Computed values

r2SCAN predicts that (In, Y)-codoped AlN in the rocksalt structure (16.7% and 16.7% of cation sites, respectively) (stress-free, one quasi-random Al32In8Y8N48 cell) (remark: the same calculation in r2SCAN+rVV10 missed its lab check) has a relative energy with respect to the wurtzite phase of 418.6 meV per formula unit.

PBEsol on rescaled r2SCAN geometries gives one N atom captured by the Si monovacancy in tantalum disilicide in #180 (remark: not checked against measurements) a base-10 logarithm of the number of vacancies per host atom needed to bind half of the nitrogen atoms at 100 °C of -18.8, a base-10 logarithm of the number of vacancies per host atom needed to bind half of the nitrogen atoms at 400 °C of -10.7 and a base-10 logarithm of the number of vacancies per host atom needed to bind half of the nitrogen atoms at 800 °C of -7.0.

HSE06 ΔSCF on r2SCAN+rVV10 geometries gives a Cl atom (bonded to Hf; one of 4 alike) of intact adsorbed HfCl4 on β-Si₃N₄ (0001) surface holding 6.0 F atoms and 6.0 NH species per nm² (coverage 0.67 per nm²) (remark: its lab check passed, but had no case like this) a binding energy Eb of the chlorine 2p3/2 level with respect to the vacuum level of the surface without adsorbates (calibrated to one measured line) of 204.71 eV.

HSE06 gives the Y_Al-Hf_Al complex in sapphire (aluminum oxide) (charge 0, spin 1/2, about C3 symmetry, nucleus: Al with 6 O at 1.84 to 2.01 Å, 3.53 Å from the atom with the most spin, mean of 3 alike) (remark: the isotropic part lacks core polarization) a smallest-magnitude principal component of A(²⁷Al) of 2.48 MHz, an aluminum-27 A-tensor principal value ranked second by magnitude of 2.57 MHz and a largest-magnitude principal component of A(²⁷Al) of 4.03 MHz.